rutile TiO2, substitutional Co impurity at the Ti site, charge +1, spin 1, about C1 symmetry, nucleus: Ti with 6 O at 1.82 to 2.17 Å, 2.17 Å from the atom with the most spin; r2SCAN on HSE06 geometries (remark: not checked against measurements; this charge is never the stable one; the sign means little, as η is near 1); ⁴⁷Ti quadrupolar coupling constant 25.1 MHz